DFT results

At the rev-vdW-DF2 level, CO-precovered Rh(111) (4.0 CO per nm²) with adsorbed RhCl (1.01 nm² cell) shows a minimum Rh-Rh bond length between adsorbate and surface of 2.53 Å, a closest Cl(ads)–Rh(surf) contact of 2.40 Å and an adsorbate Rh–Cl bond length of 2.28 Å.